Task: estimate the r2SCAN result for the (110) surface of V5Mo in C2/m (11.0 Å film).
Answer: surface energy 3.0 J/m2

Task: estimate the SOGGA result for the CuS2 (11-20) surface in R-3m (film 12.7 angstroms in thickness) (remark: doubtful: it includes the strain energy of another functional's geometry).
Answer: surface energy 0.6 J/m2

Q: What does GAM give for the Pb3Sn2Se5 (0 1 0) surface in Immm (film 9.1 angstroms in thickness) (remark: doubtful: it includes the strain energy of another functional's geometry)?
A: The surface energy is 0.2 J/m2.

Task: estimate the r2SCAN+SOC result for the NbCu2 (10-10) surface in P63/mmc (film 8.4 angstroms in thickness) (remark: doubtful: it includes the strain energy of another functional's geometry).
Answer: surface energy 2.0 J/m2